Calculated properties

Formula & Space group & System & Method & Remark & Result \\
\hline
CuAl3As2Se2 & P-4m2 & - & r2SCAN & - & rate of change of band-gap energy with temperature at 300 K -0.36 meV/K; zero-point renormalization of the band gap -66 meV; band-gap renormalisation ΔEg at T = 300 K -116 meV; Eg(300 K) − Eg(0 K) -50 meV; average electronic dielectric constant 7.60 \\
CoSiF₆ & #148 & T/K = 300 & r²SCAN+U & - & 3rd-order/2nd-order force ratio in percent for thermal displacements with classical statistics 15; four-phonon share of heat-carrying phonon scattering in per cent 15; Wigner coherence term as a percentage of total κL 4 \\
In₂AlAs₃ & #119 & - & r²SCAN+rVV10 & - & constant-volume specific heat capacity at 298 K 0.289 kJ/(kg K) \\
BaSr₂CaSe₄ & #10 & - & r²SCAN and r²SCAN+rVV10 & - & total (electronic + ionic) dielectric constant 11.8 \\
rhombohedral CrBr₃ & - & - & r²SCAN+U+rVV10 & - & highest phonon frequency ω_max 315 cm-1; maximum longitudinal phonon frequency at the Gamma point 311 cm-1; mean vibrational frequency 153 cm-1; Debye characteristic temperature from the first moment of the phonon spectrum 294 K; largest phonon band gap 58 cm-1; zero-point energy 28.5 meV atom⁻¹ \\
NaSr₃Be₃(BO₃)₃F₄ & #160 & - & r2SCAN & - & NLO coefficient d_powder 0.84 pm/V; maximum SHG coefficient d for parallel pump and harmonic polarizations 1.18 pm/V; Miller's rule coefficient Δ 0.255 pm/V \\
InSnO₂F & #99 & - & r²SCAN and r²SCAN+rVV10 & - & highest polar longitudinal optical phonon frequency 646 cm-1 \\
Sr(AsF₆)(BF₄) & #62 & - & r2SCAN & has imaginary modes; without LO-TO splitting & highest-frequency Γ mode without LO–TO splitting 1120 cm-1 \\
delafossite YCuO2 & R-3m & holes & r²SCAN + spin-orbit coupling & - & peak thermoelectric power factor per relaxation time at 300 K 41 ×10¹⁰ W/(m K² s); peak thermoelectric power factor per relaxation time at 600 K 58 ×10¹⁰ W/(m K² s); peak thermoelectric power factor per relaxation time at 900 K 63 ×10¹⁰ W/(m K² s) \\
rock salt SmBi & - & - & HSE06 & - & undoped Seebeck coefficient at 300 K -4 μV K⁻¹; undoped Seebeck coefficient at 600 K -8 μV K⁻¹; undoped Seebeck coefficient at 900 K -12 μV K⁻¹ \\
eta carbide (Fe₂C) & - & - & r2SCAN & - & volume 9.5 Å³/atom \\
Mg2InVO6 & R3 & - & r2SCAN & - & ordinary refractive index 2.268; nc 2.204 \\
Sr3B6O11F2 & P21 & - & r2SCAN & signs depend on the cell's orientation & electronic contribution to the Pockels coefficient r22 -0.61 pm/V; electronic contribution to the Pockels coefficient r61 0.41 pm/V; electronic contribution to the Pockels coefficient r12 0.41 pm/V; electronic contribution to the Pockels coefficient r41 0.29 pm/V; electronic contribution to the Pockels coefficient r63 0.29 pm/V; electronic contribution to the Pockels coefficient r52 0.29 pm/V \\
AgBi₂O₄ & #130 & T/K = 600 & r2SCAN & - & median mean free path of heat-carrying phonons 16 nm; median speed of heat-carrying phonons 1.6 km/s; median relaxation time τ of the heat carriers 9.4 ps \\
ZnTiN₂ & #122 & conduction electrons & r²SCAN + spin-orbit coupling & - & Seebeck coefficient (1e+18 cm⁻³ doping, 600 K) -545 μV K⁻¹; Seebeck coefficient (1e+19 cm⁻³ doping, 600 K) -348 μV K⁻¹; Seebeck coefficient (1e+20 cm⁻³ doping, 600 K) -164 μV K⁻¹; Seebeck coefficient (1e+21 cm⁻³ doping, 600 K) -46 μV K⁻¹ \\
MgNbOsAl & #216 & T/K = 600 & r2SCAN & - & κL 6.6 W m-1 K-1; kL (no isotope scattering) 6.7 W m-1 K-1; phonon thermal conductivity for a grain size of 100 nm 5.0 W m-1 K-1; thermal diffusivity due to phonons 2.6 mm²/s; CV per unit volume 2.59 MJ/(m³ K); anharmonic phonon linewidth as a percentage of phonon frequency (weighted by heat capacity) 1.3 \\